First-principles data

At the r2SCAN with HSE06's shift level, amorphous Al60Si26B14 oxynitride with 25% N (remark: a learned potential made the glass) shows a calculated Tauc bandgap Eg of 5.25 eV and a refractive index (633 nm) of 1.737.
According to r2SCAN with HSE06's shift, amorphous Hf₀.₃₉Zr₀.₃₆La₀.₂₅O₁.₈₇₅ (remark: a learned potential made the glass) has a calculated Tauc bandgap Eg of 5.23 eV and a refractive index (633 nm) of 2.126.